DFT results

Task: estimate the HSE06-D3//r²SCAN+rVV10 result for AlHMe2 adsorbed on α-cristobalite SiO2(101) with 4.9 single silanols per nm² (coverage 0.61 per nm², intact) (remark: the same calculation in r2SCAN+rVV10 missed its lab check; counts from the monomer, though the vapour can be largely dimers).
Answer: adsorption energy (negative if bound) -1.36 eV